First-principles data

formula & space group & case & functional & result \\
\hline
rhombohedral TbZrSe2 & R-3m, rhombohedral & - & r²SCAN & enthalpy of formation -1.6 eV per atom \\
monoclinic LiZnTiVN4 & Pc, monoclinic & - & r²SCAN & calculated Eg (direct) 2.21 eV \\
monoclinic W2TeS3 & Pm, monoclinic & - & r²SCAN+rVV10 & bulk modulus B0 51 GPa \\
hexagonal HgGa2Se2 & P-6m2, hexagonal & - & r²SCAN+rVV10 & elastic shear modulus 15 GPa; Young modulus 38 GPa \\
triclinic Li16Hf8WMo7O48 & P1, triclinic & - & r²SCAN+U & elastic shear modulus 76 GPa; Young modulus 187 GPa \\
TiV2O6 & Amm2 & - & derived from displacements and Berry phases for the dielectric response (r²SCAN+U) & mean wavenumber of the polar vibrational modes 125 cm^-1 \\
rhombohedral CaSn3Te4 & R3m, rhombohedral & - & r²SCAN+rVV10 & enthalpy of formation -0.7 eV per atom \\
CaNiO3 & Cmcm & - & HSE06 & calculated Eg (direct) 1.89 eV \\
orthorhombic WSi2 & C222, orthorhombic & - & Boltzmann transport in two models of scattering (r²SCAN's bands fitted to HSE06's, with spin-orbit coupling) & two-signed thermoelectric power at T = 600 K 71 μV K⁻¹ \\
BaBe8As2P4 & Immm & - & r²SCAN+rVV10 & Debye-averaged speed of sound 4.76 km/s; max. P-wave velocity VP over all directions 7.46 km/s; minimum sound velocity over all directions 3.86 km/s; polycrystalline acoustic impedance 24.7 MRayl; minimum lattice thermal conductivity at 300 K (Cahill model) 1.17 W/(m K) \\
monoclinic CoNi4Be8 & P2/m, monoclinic & - & r²SCAN, harmonic & highest phonon frequency calculated with r2SCAN 604 cm^-1; r2SCAN minimum phonon frequency ω_min over cell-doubling modes (< 0 if imaginary) 58 cm^-1; ratio of upper to lower edge energy of the lowest-energy phonon gap with the r2SCAN meta-GGA (taken as 1 if gapless) 1.03; volumetric lattice heat capacity CV/V at 298 K from r2SCAN harmonic phonons 3.63 MJ/(m³·K) \\
monoclinic RbCrVO3F3 & P2_1/m, monoclinic & temperature: 300 & Boltzmann equation in the hybrid HSE06 & mean relative phonon linewidth at 300 K (HSE06) 3.8 %; fraction of the lattice thermal conductivity due to wave-like tunneling at 300 K with the HSE06 hybrid functional 44 % \\